Computed values

r2SCAN+DMFT at 600 K with a fixed double counting, paramagnetic, with an assumed rate for phonons predicts that Fe5Co24 intermetallic (I-43m, no. 217) has a ρ_DMFT(600 K) of 62 μΩ·cm and a Seebeck coefficient S of the paramagnetic phase at T = 600 K from DMFT of 2 μV K⁻¹. DFT-PBEsol gives manganese osmium boride (MnOs3B8) (P63/mmc, no. 194) a cell volume per atom of 9 Å³ per atom. Boltzmann equation in r2SCAN+rVV10 predicts that magnesium copper silver antimonide (Mg8CuAg7Sb8) (C2, no. 5) (temperature: 200) has an average lattice thermal conductivity at 200 K from the Boltzmann transport equation with r2SCAN of 0.80 W/(m·K), a r2SCAN BTE phonon thermal conductivity κph in the direction of poorest heat conduction at 200 K of 0.74 W/(m·K), a highest-to-lowest directional ratio of lattice thermal conductivity κl at 200 K obtained by solving the BTE with r2SCAN force constants of 1.16, an average frequency-normalised phonon linewidth at 200 K (Boltzmann transport, r2SCAN) of 3.56 % and a wave-like tunneling fraction of the lattice thermal conductivity at 200 K from the Boltzmann transport equation with r2SCAN of 25.82 %. DFT (r2SCAN) predicts that Sn2GeSi (I-42d, no. 122) has a shear modulus of 39 GPa and a Young's modulus E of 97 GPa. DFT (r2SCAN) gives zinc gallium nitride (Zn2Ga3N4) (Pbam, no. 55) a bulk modulus B of 156 GPa. r2SCAN, of the electrons alone, at long wavelengths predicts that B1 aluminium nitride has an optical anisotropy Δn of 0.000 and an index of refraction (n) of 2.179. In experiments on AlN (wurtzite, P63mc), the refractive index is 2.15 (300 K, infrared). DFT (r2SCAN) gives a (101) slab of aluminum molybdenum nitride (Al2MoN4) (I-42d, no. 122) a surface energy of 1.7 J/m². DFT (r2SCAN) gives the (112) surface of ThSi2 (I41/amd) a surface energy of 0.9 J/m². r2SCAN+rVV10 predicts that cesium lithium aluminum chloride (Cs2LiAlCl6) (P-3m1, no. 164) has a formation energy from the elements of -2.2 eV per atom. DFT (r2SCAN) gives Hf2Ir4InSn (P4/mmm) a formation energy from the elements of -0.7 eV per atom. ensemble Monte Carlo (on r2SCAN's valleys corrected by HSE06) predicts that BeLiSiAsSe2 (C2221, no. 20) (bands: hse06, direction: fastest, kelvin: 300, field: 100, length: 50) (remark: with couplings borrowed from higher states) has an electron v_avg from x = 0 to 50 nm under an applied field of 100 kV/cm of 1.27 10⁷ cm/s and a MC-simulated electron mobility μn along the applied field of 300 cm²/(V s). DFT (r2SCAN) predicts that TlHf2C MAX phase has a spin polarization P of the electric current (P < 0 for minority spin) of 0.00 %, a lowest Drude plasma frequency in any crystal direction of 1.85 eV, a maximum plasma frequency over all directions of 4.96 eV, a resistivity–MFP product of 21.1 10⁻¹⁶ Ω m², a product of bulk resistivity and mean free path along the most favourable axis of 15.4 10⁻¹⁶ Ω m² and a product of bulk resistivity and mean free path along the least favourable axis of 82.2 10⁻¹⁶ Ω m².